DFT results

Q: What does DFT (r2SCAN) give for a Zn atom (with a share of the trapped electrons; neighbours O at 1.99, 2.02 and 2.15 Å; nearest metal Ga at 2.44 Å; 2.67 Å from the defect) at an O vacancy holding one H (charge -1; as H on metal; the missing O was bonded to 2 In and 1 Zn; nearest metals In at 2.0 Å, In at 2.1 Å, Zn at 2.7 Å, Zn at 3.5 Å and In at 3.6 Å) in low-density amorphous structure of InGaZnO₄ at 5.53 grams per cubic centimetre (remark: not checked against measurements; a learned potential made the glass; it may ionize in a larger cell; metals trap two of the electrons, and in HSE06 such forms are almost never as stable as charge +1; without the cell's charged background, about 0.2 eV higher per unit of positive charge; with the core hole its sign may differ)?
A: The initial-state chemical shift of the Zn 1s binding energy from its mean in the defect-free film is 0.57 eV and the Zn 1s binding energy shift in the initial-state approximation, relative to the same atom without the defect is 0.90 eV.

Q: What does hybrid DFT (HSE06) give for InPt₄La (F4̄3m) (r²SCAN geometry)?
A: The ballistic conductance per unit area across the (001) plane is 0.359 ×10¹⁵ S/m², the ballistic conductance per unit area across the (110) plane is 0.371 ×10¹⁵ S/m² and the ballistic conductance per unit area across the (111) plane is 0.366 ×10¹⁵ S/m².

Q: What does r2SCAN+rVV10 give for GaF3 adsorbed on bare Cu(111) (coverage 1.14 per nm², intact)?
A: The d_min(Ga_ads-Cu_surf) is 2.35 Å, the d_min(F_ads-Cu_surf) is 2.06 Å and the largest change in Ga-F bond length on adsorption is 0.152 Å.

Task: estimate the rev-vdW-DF2 result for the reaction IrO(EtCp)* → IrO* + (EtCp)* on Ir(111) (remark: this method missed its lab check; a much lower path may exist; DFT didn't follow the whole path).
Answer: Ea from the adsorbed reactant 1.10 eV

Q: What does DFT (r2SCAN) give for an O atom (bonded to 3 Ga; 3.03 Å from the defect) at interstitial H (charge -1; as a hydroxyl; nearest metals Ga at 2.6 Å, Zn at 2.7 Å, Ga at 3.1 Å, Ga at 3.2 Å and Ga at 3.3 Å) in amorphous gallium-zinc oxide (5:1 Ga:Zn) (remark: not checked against measurements; a learned potential made the glass; metals trap two of the electrons, and in HSE06 such forms are almost never as stable as charge +1; includes a lasting rearrangement of the glass; without the cell's charged background, about 0.2 eV higher per unit of positive charge; with the core hole its sign may differ)?
A: The initial-state chemical shift of the O 1s binding energy from its mean in the defect-free film is 0.24 eV and the O 1s binding energy shift in the initial-state approximation, relative to the same atom without the defect is -0.35 eV.

Q: What does rev-vdW-DF2//r2SCAN+rVV10 give for the etch step (*O)2SiF2 + H2O(g) → (*O)SiF2(OH) + *OH (H2O breaking the Si-O back bond) on α-quartz SiO2(0001) with 9.7 F per nm² (1.44 nm² cell) (remark: not checked against measurements)?
A: The reactant adsorption energy (negative if bound) is -0.28 eV and the reaction energy from separated reactants to product is -0.15 eV.

Task: estimate the DD-RSH-CAM result for Feᵢ in 4H-silicon carbide (remark: a lower state may be missing; a further charge may be stable; this method missed its lab check).
Answer: q_max (stable charge states) 2 e and minimum stable charge state -1 e

Q: What does CCSD(T)//PBE0-D3(BJ) give for the gas-phase reaction Ti(OMe)3(OtBu) → Ti(OH)(OMe)3 + Me2C=CH2 (remark: not checked against measurements)?
A: The ΔH_298K for the reaction is 77.8 kJ mol⁻¹.

Task: estimate the optB88-vdW on rev-vdW-DF2 geometries result for an ordered monolayer of the thiol C11H25NS (R-SH → RS* + H*, R = 11-aminoundecyl, H* on a surface anion) on bare monoclinic HfO2(-111) (4.58 molecules per nm², 2 per cell) (remark: not checked against measurements; protons moved, so the layer isn't quite the equation's product).
Answer: reaction energy per molecule relative to the uncoated surface and gas-phase molecules (negative = favorable) -2.58 eV

Q: What does hybrid DFT (HSE06) give for a Ga dangling bond (backed by three N) near the interface of Al2SiO5 on GaN(0001) (0.8 Å into the GaN from interface 1, the Ga face, (0001), of GaN against Al2SiO5) (remark: one site in one model; one charge is only metastable; this method failed its lab check on Si and SiC)?
A: The E(0/-1) − EV, with EV of GaN is 3.53 eV, the trap level (0/-1) below EC of GaN is -0.32 eV, the E(0/-1) − EV, with EV of amorphous Al₂SiO₅ is 4.31 eV and the depth of the (0/-1) defect level below the conduction band edge of amorphous Al₂SiO₅ is 1.40 eV.

Q: What does ωB97M-V/SMD//B3LYP-D4 give for the second transition state of Ga-O bond breaking during aqueous etching of Ga₂O₃ with HCl (modeled by the Ga(OH)F(H₂O)-OGa(OH)₂(H₂O) cluster) (3 further explicit waters, etchant at 1 mol/L, its parts already together, a path on which the metal first binds the new group; at this point: Ga-O breaks)?
A: The bond order (Wiberg) of the Ga–O linkage to the departing fragment is 0.11, the partial charge on the central Ga from IAO population analysis is 1.26 e and the IAO-derived partial atomic charge on the O being displaced is -0.84 e.

Task: estimate the r2SCAN+rVV10 result for Lu-substituted m-phase Hf₀.₅Zr₀.₅O₂ (P21/c) with a Lu cation fraction of 18.8% and a compensating O-vacancy fraction of 4.69% (zero pressure, one Hf₁₃Zr₁₃Lu₆O₆₁ SQS) (remark: the monoclinic phase is strongly distorted).
Answer: volumetric mass density 8.147 g/cm3 and effective frequency of the polar phonons 332 cm-1

Q: What does rev-vdW-DF2 give for the reaction Al(CH3CH(CH2)CH3)I* → AlI* + CH3CH(CH2)CH3* on Al-terminated Al3Ti(110) (remark: this method missed its lab check; the top lies below the separated reactants or products)?
A: The Ea from the adsorbed reactant is 0.49 eV.

Task: estimate the scalar-relativistic CCSD(T) result for a pair of neutral K and Rh atoms in vacuum (lowest-lying state found, central collision (b = 0), energy in the centre-of-mass frame) (remark: not checked against measurements).
Answer: distance of closest approach r0 at E = 1 eV 1.828 Å, distance of closest approach r0 at E = 3 eV 1.695 Å, distance of closest approach r0 at E = 10 eV 1.502 Å, distance of closest approach r0 at E = 30 eV 1.285 Å, distance of closest approach r0 at E = 100 eV 1.024 Å and distance of closest approach r0 at E = 300 eV 0.804 Å

Q: What does B3LYP-D4/C-PCM with 12 explicit outer waters give for aqueous [Ce(C6H5O2)(H2O)7]²⁺ (capped square antiprismatic, doublet, ligand bound by 1 phenolic O and 1 phenolic OH, protonated at coordinated phenolic O; ligand, in any protonation state: catecholate)?
A: The mean bond length from Ce to the ligand's phenolic O is 2.458 Å, the mean bond length from Ce to the ligand's phenolic OH is 2.643 Å, the mean Ce–O(aqua) distance is 2.642 Å, the number of H-bonds donated by the solute to the outer waters is 14 and the number of HOH···solute hydrogen bonds from the outer waters is 7.

Task: estimate the B2GP-PLYP-D3(BJ)//ωB97X-D3(BJ) result for the gas-phase dissociative ionization e⁻ + GaCl3(NMe3) → GaCl2(NMe3)⁺ + Cl + 2 e⁻ (remark: not checked against measurements).
Answer: thermochemical threshold Eth(0 K) 10.82 eV

Q: What does r2SCAN-D4/SMD//B3LYP-D4 give for the aqueous oxidation of the Ga-As bond of Ga(OH)2(H2O)-AsH2 (a cluster model of GaAs) by H2O2 (3 further explicit waters, etchant at 1 mol/L, multistep oxidation) (remark: this method missed its lab check; B3LYP-D4 and ωB97M-V disagree, so the saddle may be misplaced; the metal has fewer neighbors than in many solids, so may react far more easily than its film; the metal may hold too few waters; ωB97M-V's barriers on metals are below measured ones)?
A: The ΔG‡ at 25 °C (maximum rise in G from the reactants or any prior minimum) is 63.5 kJ mol⁻¹ and the base-10 logarithm of the per-bond Eyring rate in s⁻¹ at 25 °C and an etchant concentration of 1 mol L⁻¹ is 1.7.

Task: estimate the PBEsol ΔSCF on r2SCAN+rVV10 geometries result for an O atom (bonded to H and C, and to Ru of the surface; donating an H bond to O) of intact adsorbed hexafluoroacetylacetone (enol) on pristine Ru(0001) (coverage 0.99 × 10¹⁴ cm⁻²) (remark: its lab check passed, but had no case like this).
Answer: binding energy Eb of the oxygen 1s level with respect to the Fermi energy after calibration to one experimental line 532.40 eV

Task: estimate the DLPNO-CCSD(T)/CBS//B3LYP-D4 plus ωB97M-V/SMD solvation result for the aqueous cleavage of the Si-N bond of Si(NH2)3-NH2 (a cluster model of silicon nitride) by HF (3 further explicit waters, etchant at 1 mol/L, associative path) (remark: this method missed its lab check; ωB97M-V's Si-N barriers are far below those from measured etch rates).
Answer: ΔG‡ at 25 °C (maximum rise in G from the reactants or any prior minimum) 17.4 kJ mol⁻¹ and base-10 logarithm of the per-bond Eyring rate in s⁻¹ at 25 °C and an etchant concentration of 1 mol L⁻¹ 9.7

Q: What does r2SCAN+rVV10 give for a freestanding ZrO₂ membrane with (011) faces and 8 cation layers, derived from the polar oIII polymorph (Pca2_1) (polar direction c, strained +1.5% along both in-plane directions, no surface passivation, sides designated by the polarization of the bulk-truncated slab) (remark: not checked against measurements; the film left that phase as it relaxed, and what it became depends on the search)?
A: The layer-averaged bond length for cation layer 1 (layer 1 at the positive polar face) is 2.122 Å, the layer-averaged bond length for cation layer 2 (layer 1 at the positive polar face) is 2.146 Å, the layer-averaged bond length for cation layer 3 (layer 1 at the positive polar face) is 2.124 Å, the layer-averaged bond length for cation layer 4 (layer 1 at the positive polar face) is 2.132 Å, the layer-averaged bond length for cation layer 5 (layer 1 at the positive polar face) is 2.131 Å and the layer-averaged bond length for cation layer 6 (layer 1 at the positive polar face) is 2.124 Å.

Task: estimate the hybrid DFT (HSE06) result for a near-interface N dangling bond back-bonded to three Ga for SiO₂ on polar Al₀.₂₅Ga₀.₇₅N faces (N-face Al₀.₂₅Ga₀.₇₅N(0001̄)/SiO₂, interface no. 2, 1.1 Å on the Al₀.₂₅Ga₀.₇₅N side) (remark: one site in one model; shallow levels aren't counted; the defect moves or rebonds away from this site).
Answer: lowest-energy charge state with the Fermi level at the Al₀.₂₅Ga₀.₇₅N valence band edge 1 e and q (EF at Al₀.₂₅Ga₀.₇₅N CBM) -1 e

Q: What does DFT (r2SCAN) give for hydrogen interstitial defect in a-In-W-O, In/W = 14/1 (q = +1, hydroxyl site: O coordinated by In (2.24 Å), In (2.27 Å), In (2.28 Å), next O 1.76 Å away from H) (remark: a learned potential made the glass; this method's wavenumbers just missed their lab check)?
A: The harmonic O-H stretching frequency is 3177 cm-1, the O–H distance is 0.994 Å and the H Bader charge is 0.63 e.

Q: What does ωB97M-V//ωB97X-D3(BJ) give for gaseous TaCl3(NH2)⁻ (singlet, anion of: amidotrichlorotantalum) (remark: spin-contaminated)?
A: The Eel(S = 1) − Eel(S = 0) is 0.16 eV.

Task: estimate the CCSD(T)//ωB97X-D3(BJ) result for dissociative electron attachment to gas-phase AsFBr yielding AsBr⁻ + F (remark: not checked against measurements).
Answer: thermochemical threshold Eth(0 K) 2.90 eV